DFT results

In2Ga2AlP5 (R3m); LDA; directional harmonic mean hole mass ⟨1/mh*⟩⁻¹: 0.203 m0
CsKCd2P2 (P-3m1); GGA-PBEsol; directional harmonic mean hole mass ⟨1/mh*⟩⁻¹: 0.084 m0; isotropic shear modulus μ (Hill approximation): 20.80 GPa; Young's modulus E in the Hill approximation: 51.43 GPa; C11: 92.04 GPa; C12: 34.43 GPa
rhombohedral ordered ZnS0.8Se0.2 (R3m, no. 160); GGA-PBEsol; directional harmonic mean hole mass ⟨1/mh*⟩⁻¹: 0.377 m0; isotropic shear modulus μ (Hill approximation): 33.36 GPa; Young's modulus E in the Hill approximation: 87.24 GPa; C11: 128.7 GPa; C12: 53.07 GPa
monoclinic VOCl2Br (C2/m, no. 12); rVV10 (remark: doubtful); directional harmonic mean hole mass ⟨1/mh*⟩⁻¹: 1.229 m0